Computed values

compound	case	theory	remark	result
w-AlN:Sc with Sc at 50% of cation sites, filling adjacent (0001) cation layers successively	stress-free, Al24Sc24N48 cell, lowest unconstrained path found for polarization reversal in 48 formula units	HSE06 on r²SCAN+rVV10 geometries	not checked against measurements; the path passes a structure below both polar states; its saddle is one of uniform reversal	activation barrier for ferroelectric switching 36.8 meV per formula unit
polar o-Hf0.5Zr0.5O2 with 6.25% of the cations replaced by Yb and 1.56% of the O sites left vacant as compensation	stress-free, one quasi-random Hf15Zr15Yb2O63 cell, lowest unconstrained path found for polarization reversal in 32 formula units	r²SCAN+rVV10	not checked against measurements	activation barrier for ferroelectric switching 40.5 meV per formula unit
B-doped wurtzite AlN with B on 4.17% of cation sites	(0001) film at -2% biaxial strain, one quasi-random Al46B2N48 cell, lowest unconstrained path found for polarization reversal in 48 formula units	LDA	not checked against measurements	activation barrier for ferroelectric switching 96.8 meV per formula unit
Zn-doped wurtzite GaN with 12.5% cation substitution and compensating N vacancies on 4.17% of N sites	stress-free, one quasi-random Ga42Zn6N46 cell, uniform polarization reversal through the layered hexagonal structure	LDA	not checked against measurements	activation barrier for ferroelectric switching 408.8 meV per formula unit; energy of the switched state relative to the initial state, with the dopant sites unchanged 17.7 meV per formula unit
wurtzite Al0.67Sc0.33N with In on 16.7% of the cation sites	stress-free, one quasi-random Al24Sc16In8N48 cell, lowest unconstrained path found for polarization reversal in 48 formula units	r2SCAN	not checked against measurements	activation barrier for ferroelectric switching 73.3 meV per formula unit
polar orthorhombic HfO2 with Ce substituting for 6.25% of the cations	(111) film at +2% biaxial strain, one quasi-random Hf30Ce2O64 cell, uniform polarization reversal through the tetragonal structure	PBEsol	not checked against measurements	activation barrier for ferroelectric switching 48.7 meV per formula unit; energy of the switched state relative to the initial state, with the dopant sites unchanged -2.7 meV per formula unit; spontaneous polarization Ps (half the switched charge along c) 46.6 μC/cm2
GaN (wurtzite), Ca content 8.33% and Zr content 8.33% of cation sites	stress-free, one quasi-random Ga40Ca4Zr4N48 cell, lowest unconstrained path found for polarization reversal in 48 formula units	PBEsol	not checked against measurements	activation barrier for ferroelectric switching 85.6 meV per formula unit
Y- and Nb-codoped o-HfO2 (Pca2₁), Y at 6.25% and Nb at 6.25% of the cation sublattice	stress-free, one quasi-random Hf28Y2Nb2O64 cell, lowest unconstrained path found for polarization reversal in 32 formula units	HSE06 on r²SCAN+rVV10 geometries	not checked against measurements	activation barrier for ferroelectric switching 66.3 meV per formula unit
Lu-doped wurtzite AlN with Lu on 8.33% of cation sites	(0001) film at -3% biaxial strain, one quasi-random Al44Lu4N48 cell, lowest unconstrained path found for polarization reversal in 48 formula units	HSE06 on r²SCAN+rVV10 geometries	not checked against measurements	activation barrier for ferroelectric switching 77.2 meV per formula unit
polar orthorhombic Hf0.5Zr0.5O2 with Ti substituting for 3.12% of the cations	stress-free, one quasi-random Zr16Hf15TiO64 cell, lowest unconstrained path found for polarization reversal in 32 formula units	HSE06 on r²SCAN+rVV10 geometries	not checked against measurements; its saddle is one of uniform reversal	activation barrier for ferroelectric switching 49.8 meV per formula unit
polar o-Hf0.5Zr0.5O2 with 6.25% of the cations replaced by Al and 1.56% of the O sites left vacant as compensation	stress-free, one quasi-random Hf15Zr15Al2O63 cell, uniform polarization reversal with oxygen crossing the cation planes, through Pbcm	LDA	not checked against measurements	activation barrier for ferroelectric switching 136.0 meV per formula unit; energy of the switched state relative to the initial state, with the dopant sites unchanged 11.5 meV per formula unit; spontaneous polarization Ps (half the switched charge along c) 71.3 μC/cm2
polar orthorhombic (Pca21) HfO2 with Y on 6.25% of the cation sites, Ti on 3.12% of the cation sites and compensating vacancies on 1.56% of the O sites	stress-free, one quasi-random Hf29Y2TiO63 cell, uniform polarization reversal with oxygen crossing the cation planes, through Pbcm	r²SCAN+rVV10	not checked against measurements	activation barrier for ferroelectric switching 155.6 meV per formula unit; energy of the switched state relative to the initial state, with the dopant sites unchanged 6.3 meV per formula unit; spontaneous polarization Ps (half the switched charge along c) 68.2 μC/cm2
polar o-HfO2 with 6.25% of the cations replaced by Mg and 3.12% of the O sites left vacant as compensation	stress-free, one quasi-random Hf30Mg2O62 cell, uniform polarization reversal with oxygen crossing the cation planes, through Pbcm	HSE06 on r²SCAN+rVV10 geometries	not checked against measurements	activation barrier for ferroelectric switching 191.3 meV per formula unit
polar o-HfO2 with 3.12% of the cations replaced by Ba and 1.56% of the O sites left vacant as compensation	(111) film at +2% biaxial strain, one quasi-random Hf31BaO63 cell, lowest unconstrained path found for polarization reversal in 32 formula units	r²SCAN+rVV10	not checked against measurements	activation barrier for ferroelectric switching 34.2 meV per formula unit
Lu-doped wurtzite AlN with Lu on 25% of cation sites	stress-free, one quasi-random Al36Lu12N48 cell, lowest unconstrained path found for polarization reversal in 48 formula units	r2SCAN	not checked against measurements	activation barrier for ferroelectric switching 68.0 meV per formula unit
Lu-doped wurtzite GaN with Lu on 16.7% of cation sites	(0001) film at +2% biaxial strain, one quasi-random Ga40Lu8N48 cell, lowest unconstrained path found for polarization reversal in 48 formula units	r2SCAN	not checked against measurements	activation barrier for ferroelectric switching 83.0 meV per formula unit